Simulation summary

DFT (PBEsol) gives a (100)-oriented surface of TiNiSi2 (Pmn2_1) (3.8 Å film) a density of states within about 0.2 eV of the Fermi level of 0.581 states/eV per atom.

PBE+D3 predicts that TlGaSeTe (R3m) (remark: doubtful) has a density of states within about 0.2 eV of the Fermi level of 0.102 states/eV per atom.

DFT (PBE) predicts that Ta2NbC3 (I4/mmm) has a density of states within about 0.2 eV of the Fermi level of 0.287 states/eV per atom.

optB88-vdW predicts that a (110)-oriented surface of bcc Fe (4.0 Å film) has a density of states within about 0.2 eV of the Fermi level of 1.181 states/eV per atom, a spin polarisation near the Fermi level of -56.86 % and a largest spin moment on one atom of 2.644 μB.

WC gives a (100)-oriented surface of PtNiGe2 (Pmn2_1) (3.6 Å film) a density of states within about 0.2 eV of the Fermi level of 0.501 states/eV per atom.

r2SCAN meta-GGA gives a 2D form of NbWS4 (Pm) (1 layer) a density of states within about 0.2 eV of the Fermi level of 0.442 states/eV per atom.

DFT (PBEsol) gives a (010)-oriented surface of LiB2C4 (Amm2) (3.9 Å film) a density of states within about 0.2 eV of the Fermi level of 0.487 states/eV per atom.

r2SCAN meta-GGA gives a (100)-oriented surface of LaIrGe3 (I4mm) (6.7 Å film) a density of states within about 0.2 eV of the Fermi level of 0.338 states/eV per atom.

DFT (PBEsol) gives a (010)-oriented surface of PtPdGeSi (P2_1/m) (3.6 Å film) a density of states within about 0.2 eV of the Fermi level of 0.628 states/eV per atom.

DFT-LDA predicts that a (10-10)-oriented surface of Sc2VN3 (P-3m1) (5.2 Å film) has a density of states within about 0.2 eV of the Fermi level of 0.553 states/eV per atom.

vdW-DF gives a (110)-oriented surface of OsRuB4 (Pmm2) (9.7 Å film) a density of states within about 0.2 eV of the Fermi level of 0.318 states/eV per atom.

r2SCAN meta-GGA predicts that a (0001)-oriented surface of hcp Cu (P6_3/mmc) (12.6 Å film) has a density of states within about 0.2 eV of the Fermi level of 0.334 states/eV per atom.

DFT (PBEsol) predicts that a (11-20) slab of BaSi2 (about 10 Å thick, with Y for the outermost Ba) has a density of states within about 0.2 eV of the Fermi level of 0.439 states/eV per atom.

DFT (PBEsol) gives NiCu5 (P4/mmm) a density of states within about 0.2 eV of the Fermi level of 0.466 states/eV per atom.

DFT-LDA predicts that LuTaS2Se2 (Pm) has a density of states within about 0.2 eV of the Fermi level of 0.143 states/eV per atom.

DFT (PBEsol) predicts that the (11-20) surface of ZrWC2 (P-6m2) (4.6 Å film) has a density of states within about 0.2 eV of the Fermi level of 0.804 states/eV per atom.